LaYIn$_{2}$S$_{6}$ (space group Pmn2$_{1}$); optB88-vdW (remark: doubtful: it includes the strain energy of another functional's geometry); YInS$_{3}$–LaInS$_{3}$ mixing energy (Pnma endmembers as reference) 1.330 meV/atom
LaY$_{3}$In$_{4}$S$_{12}$ (space group Pm); r²SCAN+SOC (remark: doubtful: the cell and its end members may not have kept one structure); YInS$_{3}$–LaInS$_{3}$ mixing energy (Pnma endmembers as reference) 2.865 meV/atom